Computed values

Crystal & Space group & System & Method & Mean density of states in a window of roughly ±0.4 eV centred on EF [states/eV per atom] \\
\hline
Mo6PtAl & P-4m2 & neutral O interstitial, 32-atom cell & DFT (r2SCAN) & 0.618 \\